Calculated properties

formula  system  theory  remark  vacuum level at the polarization's positive face minus that at its negative face [eV]
a free-standing (111) film of 5 cation layers cut from polar orthorhombic (Pca21) ZrO2  polar axis c, with 1 × (O replaced by 2 F) on each face per 46 Å² cell  r²SCAN on r²SCAN+rVV10 geometries  not checked against measurements; it may have no barrier to the lower form; only metastable  -1.26
slab model of the orthorhombic Pca21 Hf<sub>0.5</sub>Zr<sub>0.5</sub>O<sub>2</sub> (101) surface (free-standing, 6 cation layers)  polar axis c, Hf and Zr in alternate planes, with 3 H2O taken up on each face and 1 × (H⁺ taken off on the positive face and H⁺ added on the negative face) per 37 Å² cell  PBEsol on r²SCAN+rVV10 geometries  not checked against measurements; sensitive to the arrangement of H  1.13
slab model of the orthorhombic Pca21 HfO<sub>2</sub> (011) surface (free-standing, 8 cation layers)  polar axis c, with 3 NH3 taken up on each face per 37 Å² cell  LDA on r²SCAN+rVV10 geometries  not checked against measurements; some molecules are loosely bound and turn easily; sensitive to the arrangement of H  -0.99